DFT results

According to r²SCAN, CaHfV2O8 (I-4m2) has an atomization energy per atom with SOC of 6.41 eV per atom.
At the r²SCAN level, Co2HfSi (Cmcm) shows an atomization energy per atom with SOC of 5.57 eV per atom.
At the r²SCAN level, monoclinic Os₂Y₅O₁₂ (No. 12) shows an atomization energy per atom with SOC of 6.67 eV per atom.
According to r2SCAN+rVV10, monoclinic C₃H₁₈N₉O₈Ta (No. 7) has an atomization energy per atom with SOC of 4.11 eV per atom.
According to r²SCAN, Li3Cu3Ta2S8 (I222) has an atomization energy per atom with SOC of 4.45 eV per atom.
At the r2SCAN+rVV10 level, RbKWS4 (P21/m) shows an atomization energy per atom with SOC of 4.28 eV per atom.
According to r²SCAN, cubic AlIrRuCr (No. 216) has an atomization energy per atom with SOC of 5.48 eV per atom.
According to r2SCAN+rVV10, triclinic C₁₃H₁₃O₅PW (No. 2) has an atomization energy per atom with SOC of 5.03 eV per atom.
At the r2SCAN+rVV10 level, orthorhombic tantalum pentafluoride (TaF₅) (No. 62) shows an atomization energy per atom with SOC of 5.51 eV per atom.
According to r²SCAN, full-Heusler AlTaFe₂ has an atomization energy per atom with SOC of 5.37 eV per atom.
According to r²SCAN, tetragonal IrRhCo₂Ti₂Si₂ (No. 115) has an atomization energy per atom with SOC of 5.72 eV per atom.
According to r²SCAN, orthorhombic IrNi₅Hf₂ (No. 55) has an atomization energy per atom with SOC of 5.71 eV per atom.
According to r²SCAN, monoclinic HfSc₂Li₂S₆ (No. 12) has an atomization energy per atom with SOC of 5.12 eV per atom.
According to r²SCAN, tetragonal Pt₂NiHf (No. 123) has an atomization energy per atom with SOC of 6.17 eV per atom.
According to r²SCAN, trigonal Ta₂ScRb₃O₈ (No. 164) has an atomization energy per atom with SOC of 6.01 eV per atom.
According to r²SCAN, tetragonal Ir₂NiW (No. 139) has an atomization energy per atom with SOC of 6.49 eV per atom.